Calculated properties

Q: What does SevenNet-l3i5 (machine-learned potential) give for AuZnAl (F-43m)?
A: The GH is 8.40 GPa, the E_Hill is 24.41 GPa, the elastic stiffness constant C11 is 94.45 GPa, the elastic stiffness constant C12 is 80.73 GPa, the elastic stiffness constant C44 is 9.63 GPa and the Poisson's ratio (Voigt–Reuss–Hill average) is 0.452.

Task: estimate the GLLB-SC result for Ga2PAs (Cm) (-3% biaxial strain in the (100) plane).
Answer: directional harmonic mean hole mass ⟨1/mh*⟩⁻¹ 0.214 m₀

Q: What does DFT (PBEsol) give for trigonal LuCuSbI (P3m1)?
A: The mean atomic volume is 28.5 Å³ per atom.

Task: estimate the PET-OMat-S (machine-learned potential) result for trigonal ordered Sc0.25Ga0.5Al0.25N (P3m1) (+1.2% biaxial strain in the (0001) plane).
Answer: strain energy 3.601 meV/atom and mean biaxial stress (tension positive) 3.818 GPa

Task: estimate the DFT (r2SCAN) result for tetragonal W6RhPt (P4/mmm) (+1% biaxial strain in the (001) plane).
Answer: mean atomic volume 15.6 Å³ per atom

Task: estimate the DFT (PBE) result for wurtzite MgTe (+2.4% biaxial strain in the (11-20) plane, other dimensions held).
Answer: static k value 8.4
When unstrained MgTe (β, wurtzite, P63mc) is measured, the static permittivity is 6.1.

Task: estimate the r²SCAN+D3(BJ) result for monoclinic ordered Hf0.75Zr0.25Se2 (C2/m) (P-3m1 order).
Answer: mean atomic volume 25.2 Å³ per atom

Task: estimate the DFT (r2SCAN) result for WReSe4 (P-6m2) (at 3 GPa).
Answer: average DOS within approximately ±0.2 eV of the Fermi level 0.498 states/eV per atom

Task: estimate the DFT (PBE) result for orthorhombic ordered PtGe0.5Si0.5 (Pmn2_1) (-3% biaxial strain in the (001) plane).
Answer: unit cell dimension a 3.546 Å, lattice parameter b 5.629 Å, unit-cell parameter c 6.278 Å, ρ_calc 13.01 g cm⁻³, mean nearest-neighbour (NN) spacing 2.463 Å and shortest Si nearest-neighbour distance 2.428 Å

Task: estimate the PBEsol+U result for cubic ordered Si0.5Ge0.5O2 (F-43m) (remark: doubtful).
Answer: directional harmonic mean hole mass ⟨1/mh*⟩⁻¹ 1.564 m₀

Q: What does r²SCAN+D4 give for cubic ordered Rb0.5K0.5CaF3 (Fm-3m) (+3% uniaxial strain along [001], other dimensions held)?
A: The effective mass of electrons is 0.54 m₀.

Task: estimate the DFT (LDA) result for hexagonal WReS4 (P-6m2) (remark: doubtful: it includes the strain energy of another functional's geometry).
Answer: formation energy from the elements -0.73 eV atom⁻¹

Q: What does PBE+D3(BJ) give for trigonal TaW3S4Se4 (P3m1) (-1% uniaxial strain along [1-100])?
A: The mean transverse normal strain is 0.177 %.

Q: What does optB88-vdW give for hexagonal AlNbC2 (P6_3mc)?
A: The formation energy from the elements is -0.11 eV atom⁻¹.

Q: What does DFT (PBEsol) give for rhombohedral CdCu3SnSiO8 (R3m) (-1% biaxial strain in the (0001) plane)?
A: The net magnetic moment μ is 0.21 μB per atom.

Task: estimate the DFT (LDA) result for zircon-type ScPO4 (I41/amd) (-1% biaxial strain in the (001) plane).
Answer: directional harmonic mean hole mass ⟨1/mh*⟩⁻¹ 1.971 m₀, strain energy 2.081 meV/atom and mean biaxial stress (tension positive) -3.400 GPa

Task: estimate the WC result for cubic SbTe (Fm-3m) (remark: doubtful).
Answer: average DOS within approximately ±0.2 eV of the Fermi level 0.673 states/eV per atom and Fermi-surface average of vF 13.20 10⁵ m/s

Task: estimate the DFT (r2SCAN) result for AgCu2Ge (Pm) (-3% uniaxial strain along [010]) (remark: doubtful).
Answer: strain energy 2.918 meV/atom

Task: estimate the DFT (r2SCAN) result for Pb2SeTe (R-3m).
Answer: mean atomic volume 32.1 Å³ per atom

Task: estimate the DFT (LDA) result for CdS (P63/mmc).
Answer: softest optical mode frequency at q = 0 (negative if unstable) 59.95 1/cm

Task: estimate the MACE-MPA-0+D3(BJ) (machine-learned potential) result for Sc2InN3 (I4/mmm) (+0.75% uniaxial strain along [110]).
Answer: mean atomic volume 11.8 Å³ per atom

Task: estimate the RPBE result for cubic TiGe (F-43m).
Answer: mean atomic volume 25.7 Å³ per atom

Task: estimate the EAM (force field) result for hexagonal CoNi4Cu5 (P-6m2) (at 20 GPa).
Answer: mean atomic volume 10.3 Å³ per atom

Task: estimate the GLLB-SC result for trigonal GaAl2P3 (P3m1) (on the lattice of GaAl2As3).
Answer: directional harmonic mean hole mass ⟨1/mh*⟩⁻¹ 0.282 m₀

Q: What does revPBE give for BC2N (Pmm2)?
A: The formation energy from the elements is -0.21 eV atom⁻¹.

Task: estimate the DFT (PBEsol) result for cubic NiHg4 (Im-3m) (at 4.5 GPa) (remark: doubtful).
Answer: average DOS within approximately ±0.2 eV of the Fermi level 0.275 states/eV per atom

Task: estimate the DFT (PBEsol) result for hexagonal NiFe (P-6m2) (-2.4% uniaxial strain along [1-100]).
Answer: unit cell dimension a 2.436 Å, unit-cell parameter c 4.069 Å, ρ_calc 8.926 g cm⁻³, mean nearest-neighbour (NN) spacing 2.436 Å, shortest Fe nearest-neighbour distance 2.436 Å and distance from Fe to its farthest first-shell neighbor 2.506 Å
When unstrained NiFe (tetrataenite, P4/mmm) is measured, the density is 8.28 g/cm³.

Task: estimate the DFT (PBE) result for rorisite (CaFCl) (+2.4% biaxial strain in the (100) plane).
Answer: strain energy 4.769 meV/atom and mean biaxial stress (tension positive) 1.754 GPa

Task: estimate the DFT (PBE) result for CoRu (Pm-3m).
Answer: average DOS within approximately ±0.2 eV of the Fermi level 1.746 states/eV per atom, Fermi-surface average of vF 3.147 10⁵ m/s, near-EF spin polarization -46.84 % and maximum site-projected spin moment 1.395 μ_B

Q: What does DFT (PBE) give for orthorhombic Hf4CO3 (Pmmm)?
A: The calculated band gap is 0.00 eV.

Q: What does DFT (LDA) give for monoclinic Sc2ZnSiO6 (P2_1/c) (remark: doubtful)?
A: The directional harmonic mean hole mass ⟨1/mh*⟩⁻¹ is 2.328 m₀.

Task: estimate the TPSS result for tetragonal Sb (P4/mmm).
Answer: average DOS within approximately ±0.4 eV of the Fermi level 0.524 states/eV per atom and relative energy vs. the I41/amd polymorph -45.64 meV/atom